Formula & Case & Functional & Remark & Shortest Ru-Ti distance from the solute [Å] & Shortest Ru-Cu distance from the solute [Å] & Hirshfeld magnetic moment of the Ru solute [μB] & Voronoi volume of the Ru solute [Å³] \\
\hline
Ru at the coincidence interface of Cu(111) with Ti(0001) & most stable site, one solute atom per 0.66 nm², matched at 4:3 surface cells, rotated by 30°, Ti strained by -0.6% and -0.6% & r²SCAN & an idealized interface, with no sites tried inside the Ti & 2.27 & 2.49 & 0.00 & 13.0 \\